DFT results

## gaudefroyite (Ca₄Mn₃O₃(BO₃)₃(CO₃))
r²SCAN+U and HSE06 results
largest longitudinal e: 0.32 C/m²
largest longitudinal d: 1.2 pC/N
largest shear d: 1.0 pC/N
size of hydrostatic d: 2.4 pC/N
largest longitudinal g: 12.3 mV m/N
largest thickness coupling k2: 0.5 %

## BiRhTe (P213)
r2SCAN results
largest longitudinal e: 0.31 C/m²
largest longitudinal d: 3.1 pC/N
largest shear d: 5.3 pC/N
size of hydrostatic d: 0.0 pC/N
largest longitudinal g: 8.3 mV m/N
largest thickness coupling k2: 0.2 %

## Gd₃WO₆(BO₃) (P6₃, no. 173)
r²SCAN and HSE06 results
largest longitudinal e: 0.69 C/m²
largest longitudinal d: 4.5 pC/N
largest shear d: 10.1 pC/N
size of hydrostatic d: 2.7 pC/N
largest longitudinal g: 31.0 mV m/N
largest thickness coupling k2: 1.5 %

## KMgBO₃ (P2₁3, no. 198)
r2SCAN results
largest longitudinal e: 0.10 C/m²
largest longitudinal d: 1.7 pC/N
largest shear d: 3.0 pC/N
size of hydrostatic d: 0.0 pC/N
largest longitudinal g: 32.9 mV m/N
largest thickness coupling k2: 0.2 %